Formula & Case & Functional & Pt–N(ring) bond length [Å] & Shortest Pt–O(hydroxide) distance [Å] & Longest Pt–O(hydroxide) bond length [Å] & Pt–O distance to the aqua ligand [Å] \\
\hline
[Pt(C$_{6}$H$_{5}$N$_{3}$)(OH)$_{4}$(H$_{2}$O)] dissolved in water & octahedral, singlet, ligand bound by 1 ring N, protonated at ring N; ligand, in any protonation state: benzotriazole & B3LYP-D4/C-PCM with no outer waters & 2.053 & 1.964 & 2.019 & 2.111 \\